Formula	Symmetry	Case	Method	Result
cubic CSe2	Pa-3	-	r2SCAN+D3(BJ)	average volume per atom 30 Å³/atom
cubic Rb2O	Fm-3m	at the lattice parameters of K2O	DFT-PBEsol	B0 57 GPa